Computed values

crystal; space group; system; functional; result
ordered Ta₀.₅Nb₁.₅SiC₃; P3m1; -; SCAN; calculated energy band gap 0.0 eV
Si₃CSn₂; P3m1; +4.5% (0001) biaxial strain, out-of-plane dimension fixed; r2SCAN; "energy difference ΔE with respect to the unstrained lattice 48.00 meV/atom; mean in-plane normal stress in the tension-positive convention 7.394 GPa"